Formula & Symmetry & Functional & Remark & Heat of formation [eV per atom] \\
\hline
Mg$_{6}$PtGa$_{2}$ & P$\bar{6}$2m & DFT-HSE06 & doubtful: it includes the strain energy of another functional's geometry & -0.37 \\
Cd$_{5}$HgO$_{6}$ & C2/m & PBEsol+D3 & doubtful: it includes the strain energy of another functional's geometry & -1.23 \\